DFT results

Q: What does RPBE give for zinc-blende GaAs [F-43m] (+3% uniaxial strain along [110], other dimensions held)?
A: The energy relative to the unstrained cell is 8.944 meV/atom and the uniaxial stress, positive in tension is 3.014 GPa.

Q: What does PBE give for wurtzite ZnO [P63mc]?
A: The energy relative to the P42/mnm structure is -23.19 meV/atom.

Q: What does vdW-DF2 give for Pb3SnNb2O9 [P4/mmm] (on the lattice of Pb3SnTi2O9)?
A: The density of states within about 0.4 eV of the Fermi level is 0.271 states/eV per atom.

Q: What does PBEsol give for monoclinic zirconium tungsten nitride ZrW3N4 [C2/m]?
A: The computed band gap is 0.0 eV.

Task: estimate the PET-OMat-S (machine-learned potential) result for cubic RuFe intermetallic [Pm-3m].
Answer: shear modulus (Hill average) 91.36 GPa, Young's modulus (Hill average) 235.0 GPa, energy relative to the Cmmm structure -94.59 meV/atom, Poisson's ratio (Hill average) 0.286, longitudinal speed of sound in a polycrystal 5.507 km/s and transverse speed of sound in a polycrystal 3.014 km/s

Task: estimate the PBE result for Co4Pd [Cmcm] (+3% uniaxial strain along [100], other dimensions held).
Answer: magnetic moment 1.5 μB per atom

Task: estimate the PBE0@PBE result for trigonal cadmium magnesium zinc oxide Cd3MgZn2O6 [P31m] (-1% uniaxial deformation along [11-20]).
Answer: computed band gap 2.5 eV

Q: What does LAK give for monoclinic silver niobium oxide Ag2Nb8O21 [C2/m]?
A: The computed band gap is 2.1 eV.

Q: What does PBE0 give for trigonal calcium phosphide Ca3P2 [P-3m1] (-2% uniaxial deformation along [11-20])?
A: The computed band gap is 2.5 eV.

Task: estimate the LDA result for cubic tin nitride Sn3N4 [I-43d].
Answer: lowest optical phonon at the zone centre (negative if imaginary) 89.20 cm⁻¹

Task: estimate the rVV10 result for β-MgCl2 (+1% biaxial strain parallel to (0001)) (remark: without LO-TO splitting).
Answer: highest zone-center phonon 324 cm⁻¹

Q: What does PBE give for trigonal Zr3CN2 [P-3m1] (+1.5% biaxial strain parallel to (11-20), zero out-of-plane strain)?
A: The density of states within about 0.2 eV of the Fermi level is 0.319 states/eV per atom.

Task: estimate the PW91 result for 4H-SiC (at 12 GPa, starting from the P63mc structure (form 1)).
Answer: computed band gap 2.3 eV
In experiments on SiC (4H, P63mc) at ambient pressure, the band gap is 3.26 eV (indirect).

Task: estimate the PBEsol result for rhombohedral scandium gallium oxide ScGaO3 [R3c].
Answer: volume 11 Å³ per atom

Task: estimate the PBE result for tetragonal lithium chromium indium fluoride LiCr2InF8 [I422].
Answer: computed band gap 0.4 eV

Q: What does PBEsol give for rhombohedral cadmium magnesium zinc telluride Cd2Mg2ZnTe5 [R3m]?
A: The formation energy is -0.5 eV per atom.

Task: estimate the PBEsol result for Co5Pd2 [C2/m] (-1.5% biaxial strain in the (100) plane).
Answer: volume 12 Å³ per atom

Q: What does LDA give for monoclinic platinum cobalt nickel silicide PtCo2NiSi8 [C2/m]?
A: The density of states within about 0.4 eV of the Fermi level is 0.209 states/eV per atom.

Task: estimate the PBEsol result for orthorhombic La2PdNiGa4 intermetallic [Amm2] (-1% uniaxial deformation along [010]).
Answer: density of states within about 0.2 eV of the Fermi level 0.663 states/eV per atom, energy relative to the unstrained cell 0.838 meV/atom and uniaxial stress, positive in tension -1.331 GPa

Task: estimate the PBEsol result for monoclinic ordered ZnSe0.75Te0.25 [Cm].
Answer: hole mass (harmonic mean over directions) 0.206 m_e

Q: What does PBEsol give for orthorhombic zirconium copper mercury germanide Zr4Cu4HgGe [Cmmm] (-1% biaxial strain parallel to (010))?
A: The volume is 17 Å³ per atom.

Q: What does r2SCAN+D3(BJ) give for a 2D sheet of Sb2SeTe2 (uniaxially strained by +1.5% along a shortest lattice vector) (remark: doubtful)?
A: The ionization energy is 5.1 eV.

Task: estimate the HSE06 result for zinc-blende Si0.5Ge0.5 (-2% uniaxial deformation along [111]).
Answer: computed smallest direct gap 2.476 eV

Q: What does r2SCAN give for orthorhombic Mg3B2MnO8 [Pmc2_1]?
A: The magnetic moment is 0.2 μB per atom.